Calculated properties

With r2SCAN+rVV10, we obtain for Cs2HfSe3 (Cmcm) an enthalpy of formation of -1.6 eV/atom.
With HSE, we obtain for BiSbS3 (Pnma) a computed band-gap energy of 1.8 eV.